First-principles data

When the first intermediate in the aqueous cleavage of the Al-P bond of Al(OH)2(H2O)-PH2 (a cluster model of AlP) by H3PO4 (3 further explicit waters, etchant at 1 mol/L, a path on which the metal first binds the new group; at this point: with the bond whole and a new group other than water on the metal) is calculated with B3LYP-D4/C-PCM, the Al(central)–P(leaving) bond length is 2.369 Å.